Simulation summary

[r2SCAN+rVV10] stepped Si(001)-2x1:H surface, SB steps, rebonded edge structure, reaction SiH2(g) + H* → SiH3* (insertion in a surface bond) at a surface Si atom that is rebonded to a step, 4.73 nm² surface cell: formed Si-Si bond length in the final state (FS) = 2.34 Å, d(Si-H) of the new bond, product = 1.49 Å